{"compound": "hydroxylated (0001) surface of α-Al2O3 with a bridging OH density of 15.3 nm⁻²", "system": "surface O atom (bonded to H and 2 Al, and to Hf of the adsorbate; donating 2 H bonds to O; level with the adsorbate-free surface's top heavy atom; one of 3 alike) beside intact adsorbed HfCl4, θ = 0.73 nm⁻²", "method": "r2SCAN+rVV10", "oxygen–hydrogen bond length [angstrom]": 0.99, "minimum bond distance r_min(O–Al) [angstrom]": 1.90, "maximum bond distance r_max(O–Al) [angstrom]": 2.00, "d(O–Hf_ads) [angstrom]": 2.25, "H-to-acceptor separation in the shortest hydrogen bond donated to oxygen [angstrom]": 2.01}
{"compound": "α-quartz SiO2(0001) with a geminal silanol surface concentration of 9.7 × 10¹⁴ cm⁻²", "system": "surface O atom (bonded to H and Si, and to Al of the adsorbate; donating an H bond to O; level with the adsorbate-free surface's top heavy atom) beside intact adsorbed AlMe2(OiPr), θ = 0.70 nm⁻²", "method": "r2SCAN+rVV10", "oxygen–hydrogen bond length [angstrom]": 1.01, "oxygen–silicon bond length [angstrom]": 1.65, "d(O–Al_ads) [angstrom]": 1.95, "H···A contact length of the donated hydrogen bond (A = O) [angstrom]": 1.61}
{"compound": "hydroxylated monoclinic HfO2(-111) surface (2.3 terminal OH/nm², 2.3 bridging OH/nm²)", "system": "surface O atom (bonded to H and 2 Hf; 0.3 Å below the adsorbate-free surface's top heavy atom) beside intact adsorbed CO, θ = 0.76 nm⁻²", "method": "r2SCAN+rVV10", "oxygen–hydrogen bond length [angstrom]": 0.96, "minimum bond distance r_min(O–Hf) [angstrom]": 2.19, "maximum bond distance r_max(O–Hf) [angstrom]": 2.29}
{"compound": "uncovered (110) face of molybdenum", "system": "O atom (bonded to H and C, and to Mo of the surface) of intact adsorbed acetic acid, θ = 0.89 nm⁻²", "method": "r2SCAN+rVV10", "oxygen–hydrogen bond length [angstrom]": 0.97, "oxygen–carbon bond length [angstrom]": 1.43, "O(adsorbate)-Mo(surface) bond distance [angstrom]": 2.25, "height h above the top non-H atom of the adsorbate-free slab [angstrom]": 2.2}
{"compound": "uncovered (111) face of iridium", "system": "O atom (bonded to H and O, and to Ir of the surface) of intact adsorbed H2O2, θ = 0.98 nm⁻²", "method": "r2SCAN+rVV10", "remark": "at best metastable, as a reacted form is lower", "oxygen–hydrogen bond length [angstrom]": 0.98, "d_O-O [angstrom]": 1.46, "O(adsorbate)-Ir(surface) bond distance [angstrom]": 2.22, "height h above the top non-H atom of the adsorbate-free slab [angstrom]": 2.3}
{"compound": "bare (100) face of TiN", "system": "O atom (bonded to H and C, and to Ti of the surface; donating an H bond to N) of intact adsorbed iPrOH, θ = 0.86 nm⁻²", "method": "r2SCAN+rVV10", "oxygen–hydrogen bond length [angstrom]": 0.97, "oxygen–carbon bond length [angstrom]": 1.45, "O(adsorbate)-Ti(surface) bond distance [angstrom]": 2.28, "H···A contact length of the donated hydrogen bond (A = N) [angstrom]": 2.20, "height h above the top non-H atom of the adsorbate-free slab [angstrom]": 2.2}
{"compound": "2×1-reconstructed Si(100) slab with both atoms of every dimer singly F-terminated", "system": "O atom (in OH; bonded to H, and to Si of the surface; donating an H bond to O) of reacted H2O2 (split into 2 × OH (on Si)), θ = 0.85 nm⁻²", "method": "r2SCAN+rVV10", "remark": "other products may be lower", "oxygen–hydrogen bond length [angstrom]": 0.98, "O(adsorbate)-Si(surface) bond distance [angstrom]": 1.61, "H···A contact length of the donated hydrogen bond (A = O) [angstrom]": 1.69, "height h above the top non-H atom of the adsorbate-free slab [angstrom]": 0.0}
{"compound": "AlN(10-10) with one OH on each surface Al atom and one H on each surface N atom", "system": "surface O atom (bonded to H and Al, and to Mo of the adsorbate; level with the adsorbate-free surface's top heavy atom) beside the adsorbed product of the step O-H* + MoO2Cl2 → O-MoO2Cl* + HCl, θ = 1.08 nm⁻²", "method": "r2SCAN+rVV10", "remark": "the surface is metastable, as it has a lower form; the product may have lower forms", "oxygen–hydrogen bond length [angstrom]": 0.97, "oxygen–aluminum bond length [angstrom]": 1.75, "d(O–Mo_ads) [angstrom]": 2.47}